[HSE06@PBE] rorisite (CaFCl), lattice parameters set to SrFCl values: theoretical E_g^dir = 7.210 eV